{"formula": "silicon (100) surface (2×1) whose dimers each carry one hydrogen atom and one NH₂ group, with all the groups on the same side of the row", "case": "surface Si atom (bonded to 3 Si, and to Cl of the adsorbate; 1.7 Å below the adsorbate-free surface's top heavy atom) beside reacted SiH2Cl2 (split into ClH4NSi (with NH2 from the slab, with no bond to the surface) and Cl (on Si)), adsorption density 0.85 nm⁻²", "xc": "PBEsol ΔSCF on r²SCAN+rVV10 geometries", "remark": "its lab check passed, but had no case like this; other products may be lower", "Si 2p3/2 core-electron binding energy (CEBE) from the adsorbate-free substrate's vacuum level on a scale anchored to one measured line [eV]": 104.36, "ΔBE(Si 2p3/2) vs. the substrate peak [eV]": 0.97}
{"formula": "fluorine-terminated (101) surface of α-cristobalite SiO₂ with 4.9 F atoms/nm²", "case": "surface Si atom (bonded to F and 3 O; 1.4 Å below the surface's top heavy atom; one of 4 alike)", "xc": "PBEsol ΔSCF on r²SCAN+rVV10 geometries", "remark": "its lab check passed, but had no case like this", "EB(Si 2p3/2) (E_vac = 0, calibrated to one experimental line) [eV]": 109.74, "ΔBE(Si 2p3/2) vs. the substrate peak [eV]": 0.23}